Calculations on CsK2Zn3As3 (Cm) with HSEsol yield a net spin moment of 0.00 Bohr magnetons per atom. Calculations on monoclinic gallium sesquitelluride (#9) with r²SCAN yield a net spin moment of 0.00 Bohr magnetons per atom. Calculations on triclinic Sr3Mn3Mo2O12 (#1) with r2SCAN+U yield a net spin moment of 0.00 Bohr magnetons per atom. With r²SCAN, we obtain for orthorhombic ZrV2Be2B2 (#65) a net spin moment of 0.00 Bohr magnetons per atom. Calculations on cubic SmRh5 (#216) with GGA-PBE (remark: 4f moments left out) yield a net spin moment of 0.00 Bohr magnetons per atom. Calculations on orthorhombic Cs2Li2CrSe4 (#72) with r2SCAN+rVV10 yield a net spin moment of 0.22 Bohr magnetons per atom. Calculations on orthorhombic CoMn2F6 (#58) with r2SCAN+U yield a net spin moment of 0.00 Bohr magnetons per atom. Calculations on monoclinic Tl3BS3 (#11) with GGA-PBE yield a net spin moment of 0.00 Bohr magnetons per atom.